{"formula": "an O vacancy with added NH near the interface of amorphous Al2O3 on amorphous InGaZnO4", "case": "5.1 Å into the amorphous Al2O3 from interface 1", "xc": "HSE06", "remark": "one site in one model", "net spin moment, q = +2 [μ_B]": 0.00}
{"formula": "an N dangling bond (backed by two Si) near the interface of Si3N4 on Si(001)", "case": "0.4 Å into the Si from interface 1, total charge 0, reaction: N• + H2 → N-H + H", "xc": "r2SCAN+rVV10", "remark": "one path at one site in one model; the released atom ends up bonded, not free; not checked against measurements", "E(separated products) − E(separated reactants) [eV]": 0.75}
{"formula": "alpha-quartz SiO2", "sg": "P3221", "case": "P on Si's site next to interstitial O, in its lowest form at each charge", "xc": "HSE06", "remark": "the supercell may bias an open shell's anisotropy; not checked against measurements", "ΔE^f (q = 0, hydrostatic, ΔV/V_0 = -1.5%) [meV]": 13, "ΔE^f (q = 0, hydrostatic, ΔV/V_0 = +1.5%) [meV]": -7, "change in defect formation energy at -2% biaxial strain in the (001) plane for charge state 0 [meV]": 23, "change in defect formation energy at +2% biaxial strain in the (001) plane for charge state 0 [meV]": 27, "formation energy at -1% strain under [100] uniaxial stress relative to the unstrained crystal, charge state 0, energetically most favourable orientation [meV]": -3, "formation energy at +1% strain under [100] uniaxial stress relative to the unstrained crystal, charge state 0, energetically most favourable orientation [meV]": -3}
{"formula": "gas-phase dissociative electron attachment e⁻ + LaCl2(NHMe) → LaCl2⁻ + NHMe", "xc": "PBE0-D3(BJ)//ωB97X-D3(BJ)", "remark": "not checked against measurements", "E_th (thermochemical, 0 K) [eV]": 2.67}